Calculated properties

* PtBaAs2 [P2/m]: BEEF-vdW ΔH_f -0.84 eV/atom
* Al4PAs3 [R3m], at 4 GPa: HSE06 calculated bandgap 1.99 eV
* solid hydrogen peroxide (HO) [P4_12_12], at 6 GPa: HSE06+D3 (remark: without LO-TO splitting) highest optical phonon frequency at Γ 3329 cm^-1
* AuCaSb [P6_3mc], under uniaxial strain of +1.2% in the [1-100] direction: optB86b-vdW calculated bandgap 0.00 eV
* Ti5WC4Si2 [P3m1]: PBEsol (remark: without LO-TO splitting) highest optical phonon frequency at Γ 687 cm^-1
* CuRbCs4O2Te [P4/mmm], shear strain of +3.38% between the [110] and [001] directions: HISS calculated bandgap 2.46 eV
* Zn6S5Te [Cm], under uniaxial strain of +2% in the [010] direction: r²SCAN atomic volume 21.1 Å3/atom
* Hf4AlC2Se [P-6m2]: r²SCAN D_calc 10.80 g/cm^3, mean nearest-neighbour distance 2.429 Å, lattice constant a 3.350 Å, lattice parameter c 13.35 Å, ⟨d⟩ from the Al site to its 6 NNs 3.004 Å
* ordered In0.25Al0.75Te [P6_3mc]: HSE06+D3(BJ) minimum optical phonon frequency ω_min at the Γ point (imaginary modes negative) 14.02 cm^-1
* In3Al3Ru4Mn2 [I4/mmm]: mBEEF calculated bandgap 0.00 eV
* ordered Ba0.25Ca0.75Se [P4/mmm]: PET-MAD-S 1.6 (machine-learned potential) atomic volume 29.2 Å3/atom
* InNi2Ti [Fm-3m]: r²SCAN atomic volume 14.0 Å3/atom